{"formula": "amorphous In-Ga oxide (In:Ga = 1:2)", "case": "In atom (bonded to 5 O; 1.99 Å from the defect) at an O vacancy (charge +2; the missing O was bonded to 2 In and 2 Ga; nearest metals In at 2.0 Å, Ga at 2.3 Å, Ga at 2.4 Å, In at 2.5 Å and In at 3.5 Å)", "xc": "HSE06 on r²SCAN geometries", "remark": "such values missed their lab check, which had only other elements; a learned potential made the glass; the sign means little, as η is near 1", "¹¹⁵In C_Q [MHz]": -248}
{"formula": "wurtzite AlN", "case": "lithium-scandium pair (Li_Al–Sc_Al), charge +1, spin 3/2, about Cs symmetry, nucleus: Al with 4 N at 1.87 to 1.89 Å, 5.1 Å from the atom with the most spin, mean of 2 alike", "xc": "r²SCAN on HSE06 geometries", "remark": "the isotropic part lacks core polarization", "isotropic ²⁷Al HFCC [MHz]": -8.96, "b(²⁷Al) = (A∥ − A_iso)/2 [MHz]": 0.30}
{"formula": "NiSi", "sg": "Pnma", "case": "free-standing 1.28 nm thick (100) film, 20 atomic layers, both faces Si-terminated and cut 0.87 Å above the next Ni layer, with 5.4 N atoms/nm² adsorbed in an ordered layer on the top face", "xc": "PBEsol on rescaled r²SCAN geometries", "remark": "this method missed its lab check on elements' work functions; partly reconstructed from the ideal cut", "average work function of the top and bottom surfaces [eV]": 5.06}
{"formula": "Cl-Si(100) surface (2×1, 1 Cl on each dimer atom)", "case": "etch step (*Si)2(*SiCl)SiCl + HCl(g) → (*Si)(*SiCl)SiCl2 + *SiH (HCl breaking the Si-Si back bond; doped with As; As in place of a subsurface Si, two bonds from the site), 1.18 nm² surface cell", "xc": "rev-vdW-DF2//r²SCAN+rVV10", "remark": "r2SCAN+rVV10 missed its lab check on barriers; a lower path may exist; a state is metallic, and so sensitive to the k-mesh; for very heavy doping, and the dopant's effect is uncertain by about 0.1 eV; other bonds change too", "reaction barrier measured from the adsorbed initial state [eV]": 1.49, "ETS (relative to separated reactants) [eV]": 1.35, "ΔE‡_rev (from an intermediate) [eV]": 0.91, "overall energy barrier (largest rise from any state to a later one) [eV]": 1.49}